Computed values

trigonal magnesium cobalt fluoride (MgCoF6) (space group P-31c, No. 163) by HSE → magnitude of the largest Co magnetic moment within atomic spheres 0.91 μ_B
rhombohedral yttrium bismuth ruthenium oxide (Y3BiRu4O14) (space group R-3m, No. 166) by r²SCAN → E_coh 5.77 eV per atom, D_calc 6.91 g/cm^3, heat of formation with spin-orbit effects included -2.126 eV per atom
orthorhombic nickel ruthenium phosphide (NiRu3P2) (space group Pmc21, No. 26) by r²SCAN → interband imaginary permittivity ε″ at 3 eV 17, interband imaginary permittivity ε″ at 5 eV 10
monoclinic AgPO4 (space group C2/c, No. 15) by r2SCAN+SOC → spin-orbit-induced spin splitting in the valence band 0.00 meV, valence-band linear Rashba/Dresselhaus spin-splitting coefficient 0.00 eV Å, spin splitting of the conduction band 0.00 meV, conduction-band spin-splitting coefficient α 0.00 eV Å